Simulation summary

| crystal | system | method | remark | vibrational frequency in the harmonic approximation [cm⁻¹] |
|---|---|---|---|---|
| α-cristobalite SiO2(101) with 4.9 single silanols per nm² | gain peak (mostly the O-H stretch of OH bonded to Si; the higher in wavenumber of 2 such) in the infrared difference spectrum (after less before, reacting groups only, field normal to the surface, 20 cm-1 line width) of the step O-SiMe3* + Al2Me6 → O-Al2Me5* + SiMe4 (earlier: SiMe3(NMe2) binds at O-H and loses NMe2 as HNMe2), 1.6 nm² cell | r²SCAN+rVV10 | such values missed their lab check in r2SCAN+rVV10; the product may have lower forms | 3844 |